At the r2SCAN level, Sm3Cu3Sb4 (space group I-43d) (at 600 K) shows a median free path (heat carriers) of 16 nm, a median speed (heat carriers) of 2.3 km/s and a median lifetime (heat carriers) of 5.5 ps.
According to r2SCAN, Sm2ReO5 (space group P4/n, no. 85) (at T = 600 K) has a median free path (heat carriers) of 18 nm, a median speed (heat carriers) of 2.5 km/s and a median lifetime (heat carriers) of 6.0 ps.
At the r2SCAN+U level, CaFe3O(PO4)3 (space group P2_1/m, no. 11) (at T = 600 K) shows a median free path (heat carriers) of 5.5 nm, a median speed (heat carriers) of 2.9 km/s and a median lifetime (heat carriers) of 1.9 ps.
At the r2SCAN+rVV10 level, SiAsTe3 (space group R-3) (at 300 K) shows a median free path (heat carriers) of 44 nm, a median speed (heat carriers) of 1.9 km/s and a median lifetime (heat carriers) of 20 ps.
At the r2SCAN+rVV10 level, Ag2MgP2S6 (space group C2/c, no. 15) (at T = 300 K) shows a median free path (heat carriers) of 26 nm, a median speed (heat carriers) of 2.3 km/s and a median lifetime (heat carriers) of 11 ps.
According to r2SCAN+U, Zn2Fe3RhO8 (space group R-3m, no. 166) (at T = 300 K) has a median free path (heat carriers) of 180 nm, a median speed (heat carriers) of 3.3 km/s and a median lifetime (heat carriers) of 40 ps.
According to r2SCAN+rVV10, CdBeTe2 (space group Pna21) (at 300 K) has a median free path (heat carriers) of 240 nm, a median speed (heat carriers) of 1.8 km/s and a median lifetime (heat carriers) of 95 ps.
According to r2SCAN, LaTiAsO2 (space group Cmcm, no. 63) (at T = 300 K) has a median free path (heat carriers) of 25 nm, a median speed (heat carriers) of 3.0 km/s and a median lifetime (heat carriers) of 8.7 ps.